Computed values

Crystal  Space group  Functional  Result
rhombohedral Be2SrK2F8  R-3m  DFT (r2SCAN)  crystal density 3.28 g/cm3; cohesive energy 5.00 eV per atom
tetragonal MgRbSb  P4/nmm  r²SCAN+rVV10  calculated Kane parameter Ep for the transition across the lowest direct bandgap 0.00 eV; calculated energy of the absorption threshold above the fundamental gap 0.39 eV
BaSnF4  P4/nmm  DFT (r2SCAN)  calculated energy gap 4.00 eV
orthorhombic Sn2BaLi  Cmcm  DFT (r2SCAN)  formation energy from the elements -0.63 eV per atom
orthorhombic InAg2S2I  Pnma  r²SCAN+rVV10  net spin moment 0.00 μB/atom
rhombohedral RbHgN3O6  R3  DFT (r2SCAN)  crystal density 4.31 g/cm3; E_compound − E_competing phases 109 meV per atom; cohesive energy 3.50 eV per atom
tetragonal Zn2Cu2Y5Ca3  P4/mmm  DFT (r2SCAN)  average volume per atom 27.4 Å^3/atom
tetragonal NbTiH4  P4/mmm  DFT (r2SCAN)  formation energy from the elements -0.41 eV per atom
monoclinic VMg2N3  C2/m  DFT (r2SCAN)  average volume per atom 9.4 Å^3/atom
monoclinic LiNaAs2Se4  Pc  r²SCAN+rVV10  formation energy from the elements -0.64 eV per atom
Ca6BiAsN2  P4/mmm  r²SCAN+rVV10  average volume per atom 22.0 Å^3/atom
trigonal Ag3AsI6  P-3  r²SCAN+rVV10  net spin moment 0.00 μB/atom